Simulation summary

Compound & Symmetry & System & Functional & Remark & Result \\
\hline
CuNi4In & #187 & - & MS-B86bl & - & average DOS within approximately ±0.2 eV of the Fermi level 0.854 states/eV per atom \\
Ti6MoSb2 & #189 & - & DFT (PBEsol) & - & enthalpy of formation -0.31 eV atom⁻¹ \\
Ca3Ag2Sn & P4/mmm & - & hybrid DFT (HSE06) & doubtful & G_Hill 20.75 GPa; stiffness matrix element C11 58.77 GPa; stiffness matrix element C12 22.05 GPa; stiffness matrix element C33 56.02 GPa; Hill-averaged Poisson ratio 0.265; polycrystalline longitudinal sound velocity 3.721 km s⁻¹ \\
TeO2H2 & #123 & on the lattice of TeO2F2 & r2SCAN+D3(BJ) & - & average nearest-neighbor distance ⟨dNN⟩ 1.744 Å; average distance from the H site to the atoms in its nearest-neighbour shell 1.665 Å \\
calcium hydride fluoride & #129 & - & WC & doubtful: it includes the strain energy of another functional's geometry & relative energy vs. F-43m ordering -6.432 meV per atom \\
Ag2AuGa4 & #12 & - & PET-OMat-S (machine-learned potential) & - & lowest optical phonon frequency at Γ (imaginary shown as negative) 30.55 cm^-1 \\
Sr3Mg4La & #123 & - & DFT (PBEsol) & - & atomic volume 33.7 Å3/atom \\
W6IrRh & Pm-3 & - & DFT (PBEsol) & without LO-TO splitting & highest-frequency Γ mode without LO–TO splitting 261 cm^-1 \\
V3CP & #63 & -0.5% biaxial strain in the (001) plane & DFT (r2SCAN) & - & cell length a 3.095 Å; lattice parameter b 9.580 Å; length of lattice vector c 7.514 Å; theoretical density 5.837 g/cm3; average nearest-neighbor distance ⟨dNN⟩ 2.082 Å; shortest V–neighbor distance in the first coordination shell 1.972 Å \\
Fe3Pt & P2/m & - & hybrid DFT (HSE06) & doubtful: it includes the strain energy of another functional's geometry & enthalpy of formation -0.27 eV atom⁻¹ \\
AgSnGe2Te4 & P2/m & +0.75% uniaxial strain along [010] & DFT-LDA & - & theoretical band gap Eg 0.00 eV \\
Zr5C4O & Immm & - & DFT (PBEsol) & - & Debye temperature ΘD from the average sound velocity 695.8 K \\